Q: What does r2SCAN+U give for Co4Sb2O7 (R3m)?
A: The density is 5.03 g/cm3.

Task: estimate the r2SCAN+U result for MnCrO$_{3}$ (P$\bar{1}$).
Answer: density 5.14 g/cm3

Q: What does r2SCAN+U give for Na2Li3Mn3O8 (P-4)?
A: The density is 3.51 g/cm3 and the formation energy with respect to competing phases is 239 meV atom⁻¹.

Task: estimate the r2SCAN meta-GGA result for Eu$_{3}$Cu$_{2}$P$_{2}$N (R$\bar{3}$m).
Answer: density 7.29 g/cm3, formation energy with respect to competing phases 27 meV atom⁻¹, cohesion energy 4.27 eV atom⁻¹ and total density of states (TDOS) at E$_{F}$ 1.03 per eV per atom

Task: estimate the r2SCAN meta-GGA result for gadolinium cuprate (Gd$_{2}$CuO$_{4}$) (Cmce).
Answer: density 8.14 g/cm3, formation energy with respect to competing phases -3 meV atom⁻¹ and cohesion energy 6.21 eV atom⁻¹

Q: What does r2SCAN meta-GGA give for FeBe$_{2}$H$_{6}$ (P$\bar{3}$1m)?
A: The density is 2.32 g/cm3, the formation energy with respect to competing phases is 267 meV atom⁻¹ and the cohesion energy is 2.73 eV atom⁻¹.

When MgSiO2(OH)2 (phase H, Pnnm) is measured, the density is 3.466 g/cm³.
Q: What does r2SCAN+rVV10 give for MgSiO$_{2}$(OH)$_{2}$ (P2$_{1}$/c)?
A: The density is 3.50 g/cm3, the formation energy with respect to competing phases is 126 meV atom⁻¹ and the cohesion energy is 5.08 eV atom⁻¹.

Q: What does r2SCAN meta-GGA give for EuBe$_{2}$Ge$_{2}$ (I4/mmm)?
A: The density is 6.40 g/cm3, the formation energy with respect to competing phases is 16 meV atom⁻¹, the cohesion energy is 3.86 eV atom⁻¹ and the total density of states (TDOS) at E$_{F}$ is 0.23 per eV per atom.

Task: estimate the r2SCAN meta-GGA result for TiNiGa (P$\bar{6}$2m).
Answer: density 7.16 g/cm3, formation energy with respect to competing phases -35 meV atom⁻¹, cohesion energy 4.64 eV atom⁻¹ and total density of states (TDOS) at E$_{F}$ 0.44 per eV per atom

Q: What does r2SCAN+rVV10 give for Bi$_{3}$O$_{3}$(OH)S (C2/m)?
A: The density is 8.72 g/cm3, the formation energy with respect to competing phases is 7 meV atom⁻¹ and the cohesion energy is 3.88 eV atom⁻¹.

Task: estimate the GGA-PBE result for La3Ru (Pnma).
Answer: density 6.95 g/cm3, formation energy with respect to competing phases -1 meV atom⁻¹, cohesion energy 5.08 eV atom⁻¹ and total density of states (TDOS) at E$_{F}$ 1.20 per eV per atom

Task: estimate the r2SCAN+U result for Sr4MnO5 (R3m).
Answer: density 4.85 g/cm3

Task: estimate the r2SCAN+U result for cobalt hydroxyphosphate (Co$_{2}$(PO$_{4}$)(OH)) (Cc).
Answer: density 4.03 g/cm3 and formation energy with respect to competing phases 59 meV atom⁻¹

Task: estimate the r2SCAN+U+rVV10 result for RbMnWBr$_{6}$ (Pmma).
Answer: density 4.26 g/cm3

Task: estimate the r2SCAN meta-GGA result for BaSrMg$_{7}$Pt (P4mm).
Answer: density 3.47 g/cm3, cohesion energy 2.33 eV atom⁻¹ and total density of states (TDOS) at E$_{F}$ 0.66 per eV per atom

As measured, MnF2 (P42/mnm) has a density of 3.98 g/cm³ (given as specific gravity).
Task: estimate the r2SCAN+U+rVV10 result for cotunnite-type manganese(II) fluoride.
Answer: density 4.84 g/cm3 and formation energy with respect to competing phases 35 meV atom⁻¹

Q: What does r2SCAN+U give for MgFe$_{2}$F$_{6}$ (P1)?
A: The density is 3.93 g/cm3.

Task: estimate the r2SCAN+rVV10 result for K4CdBi2 (R-3m).
Answer: density 3.55 g/cm3, formation energy with respect to competing phases 17 meV atom⁻¹ and cohesion energy 1.90 eV atom⁻¹

Q: What does r2SCAN meta-GGA give for U3O5F2 (C2/m)?
A: The density is 10.50 g/cm3 and the cohesion energy is 6.96 eV atom⁻¹.

Task: estimate the GGA-PBE result for CrSn$_{2}$ (C2/c).
Answer: density 7.80 g/cm3, formation energy with respect to competing phases 131 meV atom⁻¹, cohesion energy 3.36 eV atom⁻¹ and total density of states (TDOS) at E$_{F}$ 0.83 per eV per atom

Q: What does GGA-PBE give for SrMnSb$_{2}$ (Pnma)?
A: The density is 5.70 g/cm3, the formation energy with respect to competing phases is 5 meV atom⁻¹, the cohesion energy is 3.23 eV atom⁻¹ and the total density of states (TDOS) at E$_{F}$ is 0.15 per eV per atom.

Q: What does r2SCAN meta-GGA give for YZrFe4Si4 (P4/mmm)?
A: The density is 5.74 g/cm3, the formation energy with respect to competing phases is 15 meV atom⁻¹, the cohesion energy is 5.27 eV atom⁻¹ and the total density of states (TDOS) at E$_{F}$ is 0.34 per eV per atom.

Q: What does r2SCAN+rVV10 give for Sb$_{2}$SeS$_{2}$ (P2$_{1}$)?
A: The density is 4.69 g/cm3 and the cohesion energy is 3.15 eV atom⁻¹.

Q: What does GGA-PBE give for EuMgGa (Pnma)?
A: The density is 5.34 g/cm3, the formation energy with respect to competing phases is 12 meV atom⁻¹, the cohesion energy is 2.40 eV atom⁻¹ and the total density of states (TDOS) at E$_{F}$ is 1.09 per eV per atom.